Calculated properties

gaseous SeO2Br, name: bromodioxoselenium / binary-encounter-Bethe (BEB) theory on G0W0 levels//ωB97X-D3(BJ) (remark: not checked against measurements) / energy of the electron-impact ionisation cross-section maximum 78 eV
solid Mn(C7H11)(CO)3 (C7H11 has SMILES C=C(C)[CH-]C(=C)C), molecular solid, P21/m, 2 f.u. per primitive cell / r2SCAN+rVV10//rev-vdW-DF2 (remark: the same calculation in rev-vdW-DF2 missed its lab check on differences between like compounds) / static energy of sublimation ΔE_sub, phonons and molecular vibrations excluded 97.5 kJ/mol / enthalpy of sublimation at 298 K 92.5 kJ/mol
CH3CHOH adsorbed on Ir(111) precovered with 1.9 (MeCp) per nm², 1.61 nm² cell / RPBE//rev-vdW-DF2 (remark: the same calculation in rev-vdW-DF2 missed its lab check on clean surfaces) / formation energy E_f with respect to gaseous CH₄, H₂O and H₂ 2.63 eV
Ta(110) with a terrace F coverage of 3.3 nm⁻², etch step *TaF2 + *F → TaF3(g) (the Ta is an adatom, and takes F from the terrace), lateral cell area of 1.23 nm² / r2SCAN+rVV10 (remark: not checked against measurements) / activation energy 1.06 eV / E_a,reverse relative to an intermediate 0.22 eV
ScAl in Pm-3m, magnesium diffusion by exchange with a vacancy, substitutional on the Al site, paired with V_Al / RPBE on r2SCAN geometries (remark: not checked against measurements) / solute–vacancy binding energy (positive = attractive) 0.01 eV
pristine Co(0001), ordered monolayer of the alcohol C10H5F17O (R-OH → RO* + ½ H2, R = 1H,1H,2H,2H-perfluorodecyl), coverage 2.72 molecules nm⁻², 1 per surface cell / optB88-vdW on rev-vdW-DF2 geometries (remark: not checked against measurements; noisy by about 0.05 eV) / WF of the uncoated surface 5.23 eV
clean (10-10) facet of GaN, ordered monolayer of the sulfonic acid C18H38O3S (R-SO3H → RSO3* + H*, R = octadecyl, H* on a surface anion), coverage 3.04 molecules nm⁻², 1 per surface cell / rev-vdW-DF2 (remark: this kind of calculation missed its lab check; such tilts were far too large) / inclination of the molecular tails to the surface normal 54 degrees
Ga at the coincidence interface of Mo(001) with TiN(001), substituting on the most open Mo site, one solute atom per 0.79 nm², matched at 8:9 surface cells, rotated by 45°, TiN strained by -0.7% and -0.7% / r2SCAN (remark: not checked against measurements; an idealized interface, with no sites tried inside the TiN) / energy of the segregated solute minus that of the solute on a substitutional site in bulk Mo 0.71 eV
clean (110) facet of RuAl, ordered monolayer of the thiol C8H18S (R-SH → RS* + ½ H2, R = octyl) / optB88-vdW on rev-vdW-DF2 geometries (remark: this kind of calculation missed its lab check; r2SCAN+rVV10's magnetism here may be an artefact) / most stable coverage by energy per molecule (among 3.19, 3.99 and 5.32) 3.99 molecules/nm²
gas-phase dissociative ionization e⁻ + Se(NH2)(OtBu) → Se(OtBu) + NH2⁺ + 2 e⁻ / ωB97M-V//ωB97X-D3(BJ) (remark: not checked against measurements) / thermodynamic threshold (T = 0 K) 13.65 eV
bare AlN(10-10), N atom (bonded to 2 C and Hf) of adsorbed HfCp(NMe2)3 (with a ligand detached from its metal), coverage 0.59 per nm² / r2SCAN ΔSCF on r2SCAN+rVV10 geometries (remark: not checked against measurements; partly dissociated, with a bond stretched by over 18%; at best metastable, as a reacted form is lower) / nitrogen 1s core-electron binding-energy shift relative to N bonded to 2 C and Hf in gaseous HfCp(NMe2)3, averaged over 3 such atoms 0.19 eV / initial-state component of the N 1s core-level shift (CLS) with respect to N bonded to 2 C and Hf in the free HfCp(NMe2)3 molecule, averaged over the 3 such atoms 1.21 eV / screening contribution to the N 1s binding-energy shift relative to N bonded to 2 C and Hf in cyclopentadienyltris(dimethylamido)hafnium vapour, averaged over 3 such atoms -1.02 eV
IrSi in Pnma, Cd migration by the vacancy mechanism, on Si's site, paired with a vacancy of Si, axes b < a < c, rich limits set by the pure elements or spontaneous vacancies, ignoring other compounds / RPBE on r2SCAN geometries (remark: the same calculation in r2SCAN missed its lab check; an upper bound; diffusion in real samples may be far faster) / Ir-rich activation energy for diffusion via equilibrium vacancies 2.78 eV / Si-rich activation energy for diffusion via equilibrium vacancies 4.11 eV